formula & symmetry & theory & remark & energy relative to the composition-weighted average of Y$_2$O$_3$ and Ga$_2$O$_3$ in their R-3c forms [meV atom⁻¹] \\
\hline
Ga$_3$O$_6$Y & R3, no. 146 & PBE0 & doubtful: it includes the strain energy of another functional's geometry & 47.22 \\